Simulation summary

Q: What does r2SCAN meta-GGA give for Sr2OsO6 (space group P-3)?
A: The lowest optical-branch frequency at the BZ center (negative for an imaginary mode) is 82.38 cm^-1.

Task: estimate the DFT (PBEsol) result for TiCoPtGa (space group I-4m2) (under 4 GPa pressure).
Answer: lowest optical-branch frequency at the BZ center (negative for an imaginary mode) 136.7 cm^-1

Q: What does r2SCAN meta-GGA give for KScO2 (space group P6_3/mmc)?
A: The lowest optical-branch frequency at the BZ center (negative for an imaginary mode) is 76.83 cm^-1, the direction-averaged optical dielectric constant is 3.611 and the long-wavelength index of refraction (isotropic average) is 1.900.

Q: What does HSE06 hybrid DFT give for CaAgAsO4 (space group Cmcm)?
A: The lowest optical-branch frequency at the BZ center (negative for an imaginary mode) is 40.66 cm^-1.